Calculated properties

| compound | symmetry | system | theory | result |
|---|---|---|---|---|
| La9Al3N2 | P-3m1 | - | r2SCAN | cell length a 7.186 Å; unit cell dimension c 8.824 Å |
| BiInAu | No. 12 | - | r2SCAN | cell length a 7.939 Å; cell parameter along the b axis 4.584 Å; unit cell dimension c 9.123 Å |
| CrB-type zirconium monosilicide | - | In_Si center, 1 in 12 | r2SCAN | cell length a 3.792 Å; cell parameter along the b axis 10.04 Å; unit cell dimension c 3.796 Å; mean dopant-site bond length (CN = 9) 2.829 Å; change in cell volume per atom 2.581 % |
| Cu2ScLuO2Se2 | No. 99 | - | PBEsol | cell length a 3.716 Å; unit cell dimension c 8.598 Å |
| Al3Cu8Ni | No. 5 | - | r2SCAN | cell length a 5.168 Å; cell parameter along the b axis 5.163 Å; unit cell dimension c 11.03 Å |
| 1T-tantalum disulfide | - | Zn_Ta center, 5.56% Zn | r2SCAN+D3(BJ) | cell length a 3.383 Å; unit cell dimension c 5.899 Å; mean dopant-site bond length (CN = 6) 2.485 Å; change in cell volume per atom 0.874 % |
| Nb5Ba2O9 | No. 123 | In_Nb center (5-fold site), 1 in 10 | r2SCAN | cell length a 4.205 Å; unit cell dimension c 12.21 Å; mean dopant-site bond length (CN = 5) 2.183 Å; change in cell volume per atom 0.953 % |
| Mo2V | No. 63 | - | r2SCAN | cell length a 3.092 Å; cell parameter along the b axis 13.11 Å; unit cell dimension c 4.373 Å |
| M-type LuTaO4 | - | antimony atom occupying a lutetium lattice site, 1 of 4 replaced | HSE06 | cell length a 6.912 Å; cell parameter along the b axis 10.92 Å; unit cell dimension c 5.006 Å; mean dopant-site bond length (CN = 8) 2.429 Å; change in cell volume per atom 1.919 % |
| Cs2CdPb | Cmcm | - | HSE06 | cell length a 12.24 Å; cell parameter along the b axis 8.957 Å; unit cell dimension c 7.162 Å; density ρ 4.953 g cm⁻³; average nearest-neighbor distance ⟨dNN⟩ 3.497 Å; mean separation ⟨d⟩ between cesium and its 15 closest neighbors 4.410 Å |
| YNbN2O | Pmc21 | - | HSE06 | cell length a 3.626 Å; cell parameter along the b axis 6.151 Å; unit cell dimension c 5.787 Å; density ρ 5.811 g cm⁻³; average nearest-neighbor distance ⟨dNN⟩ 2.013 Å; mean separation ⟨d⟩ between niobium and its 5 closest neighbors 1.996 Å |
| rubidium hydrosulfide | No. 63 | - | r2SCAN | cell length a 4.959 Å; cell parameter along the b axis 7.205 Å; unit cell dimension c 8.716 Å |
| Zr4C2SbS | No. 187 | - | r2SCAN | cell length a 3.439 Å; unit cell dimension c 13.10 Å |
| Ta2Nb5Pd | I4/mmm | - | r2SCAN | cell length a 6.549 Å; unit cell dimension c 6.528 Å |
| PtN2O2 | No. 166 | Ni_Pt center, 1 in 7 | r2SCAN+rVV10 | cell length a 3.093 Å; unit cell dimension c 23.85 Å; mean dopant-site bond length (CN = 6) 1.924 Å; change in cell volume per atom -1.594 % |
| zinc oxide | No. 216 | H_O center, 12.5% H | r2SCAN | cell length a 4.577 Å; mean dopant-site bond length (CN = 4) 2.019 Å; change in cell volume per atom 0.894 % |